DFT results

2D MoS2 (one monolayer thick) after uptake of 11.5 H atoms per nm², 1.40 nm² surface cell | r²SCAN+rVV10 (remark: a rebuilt layer, which a real surface needn't reach; from a provisional projection) | ICOHP(H-S), mean for added H bonded to 1 S: -6.47 eV | mean ICOBI per H–S bond, added H with 1 S neighbors: 0.80